Computed values

AlN(10-10), with one F on each top Al and one H on each top N, after replacing 6.5 N per nm² by 3 F each, 0.93 nm² supercell | HSE06//r2SCAN+rVV10 (remark: a rebuilt layer, which a real surface needn't reach) | modification-induced vacuum level shift, measured against the potential deep inside the slab -0.59 eV
GeSi₃ (No. 115), Y-for-Si substitution, at the 2g position of the ordered alloy, a site surrounded by 2 Si and 2 Ge atoms at 2.38 Å on average | DD-RSH-CAM (remark: a charge may not be stable; this method missed its lab check on levels) | ZPL position for electron capture by a center of charge 0 0.64 eV
SiO₂ (amorphous, dried, strained and exposed Si, free OH: 1.4/nm²), C atom (bonded to H and 2 C; C-C 1.37 to 1.41 Å) of intact adsorbed pyrrole, 0.69 nm⁻² coverage | r2SCAN+rVV10 (remark: one small patch, and a learned potential made the glass; the surface is metastable, as it has a lower form) | C–H bond length 1.08 Å | height h above the top non-H atom of the adsorbate-free slab 0.4 Å
2H-WS₂:As (P63/mmc, [As] = 7.7×10²⁰ cm⁻³, 2.08% of S sites), bulk layered compound, periodic impurities in the neutral charge state, lattice vectors from r2SCAN+rVV10 before doping, SOC off | LAK on r2SCAN+rVV10 geometries (remark: the same calculation in HSE06 missed its lab check) | computed ΔE_g on doping (host-like band edges) -0.064 eV
Hf₀.₅Zr₀.₅O₂ with the tetragonal P42/nmc structure, coherent with the (001) plane of the polar phase at 0% biaxial strain, in its own most stable orientation, one SQS supercell (Hf₁₆Zr₁₆O₆₄) | DFT-PBEsol (remark: not checked against measurements) | smallest pseudocubic lattice constant 5.034 Å | pseudocubic lattice parameter b_pc, with a_pc ≤ b_pc ≤ c_pc 5.054 Å | long-axis lattice parameter of the pseudocubic cell 5.242 Å
initially bare NiAl(110), after adsorbing 8.7 I per nm², reaction HI(g) → I(surface) + 1/2 H2(g), 0.92 nm² cell | r2SCAN+rVV10 (remark: this method missed its lab check; a rebuilt layer, which a real surface needn't reach) | mean ΔE_rxn from zero up to this coverage -1.35 eV
monoclinic HfO₂(001) with a bridging hydroxyl coverage of 7.6 OH/nm², reaction O-H* + (O)2HfCl2* → (O)3HfCl* + HCl (later ligand exchange; following O-H* + HfCl4 → O-HfCl3* + HCl and then O-H* + O-HfCl3* → (O)2HfCl2* + HCl; the grafted Hf is bonded to three O of the surface; one surface proton has also moved), 1.06 nm² supercell | HSE06-D3(BJ)//r2SCAN+rVV10 (remark: not checked against measurements; may be largely strain) | reaction energy to the separated products 1.85 eV | reaction energy with products still adsorbed 1.46 eV | E_des of the gaseous product 0.39 eV
Si:Sb (Fd-3m, 3.12 at.% substitutional, N_Sb = 1.5×10²¹ cm⁻³), periodic charge-neutral doping, pristine r2SCAN lattice constants, SOC not included | DFT-r2SCAN (remark: not checked against measurements) | Fermi energy referenced to the CBM (RBA, dopant-free host, same electron density) 0.349 eV | rigid-band density of states at the Fermi level of the undoped host at the same electron concentration 7.8e+21 per eV per cm³
YSi (No. 63), yttrium-on-silicon-site plus silicon monovacancy pair | RPBE + transition-state theory with r2SCAN vibrations (remark: the same calculation in r2SCAN missed its lab check on diffusion in compounds; a lower path may exist) | base-10 logarithm of the b-axis defect diffusivity in cm²/s at 300 °C -32.7
a-In–Ga–Zn–O with cation ratio In:Ga:Zn = 2:1:2, O atom (bonded to 2 In and 2 Zn; 3.23 Å from the defect) at an O vacancy (charge 0; the missing O was bonded to 2 In and 2 Zn; nearest metals Zn at 1.6 Å, Zn at 1.7 Å, In at 1.9 Å, In at 2.6 Å and Ga at 3.4 Å) | DFT-r2SCAN (remark: not checked against measurements; a learned potential made the glass; with the core hole its sign may differ) | initial-state O 1s core-level binding energy shift relative to the O average in the defect-free film -0.02 eV | O 1s binding energy shift without final-state effects, relative to the same atom in the absence of the defect 0.02 eV
zincblende BP, Sb-for-B substitution, net charge: +1, unpaired electrons: 1, free-carrier scattering omitted | PBEsol (partly with r2SCAN force constants) + T-matrix and Boltzmann transport (remark: the same calculation in r2SCAN missed its lab check on dopants that give free carriers; leaves out scattering by the defect's spin or reorientation; from a small supercell, whose images affect the defect strongly) | κ_L at 300 K with 1 × 10¹⁷ defects/cm³ 489 W/m·K | phonon heat conductivity for 1 × 10¹⁸ defects per cubic centimetre at 300 K 459 W/m·K | κ_L at 300 K with 1 × 10¹⁹ defects/cm³ 340 W/m·K | κ_ph (T = 300 K, N_def = 1 × 10²⁰ cm⁻³) 134 W/m·K
the reaction star-C4* → CCC* + C* on Al/Co-terminated CoAl(110), star-C4: three bare carbon atoms around a fourth | RPBE//rev-vdW-DF2 (remark: not checked against measurements; the program warned about an electronic state) | ΔE_rxn (species adsorbed separately) -1.17 eV